compound	space group	system	expt.	method	result
HfSiO4	Cmmm	-	HfSiO4 (hafnon (zircon structure), I41/amd): formation enthalpy -2050.6 kJ/mol, or -3.5422 eV/atom (298 K, drop solution calorimetry)	DFT (LDA)	formation energy -3.39 eV per atom
Fe₂PtNi₅	#47	-1% isotropic strain within the (001) plane	-	DFT-PBE	lattice constant a 3.586 Å; lattice constant b 3.586 Å; lattice constant c 7.279 Å; density 10.65 g/cm³; mean distance to the nearest neighbour 2.511 Å; shortest distance from Ni to its first shell of neighbours 2.499 Å